Calculated properties

Q: What does r2SCAN+rVV10 give for AuPS2 [Pm]?
A: The volume is 21.9 Å³ per atom.

Task: estimate the DFT (r2SCAN) result for CuZrF6 [P-1].
Answer: volume 14.3 Å³ per atom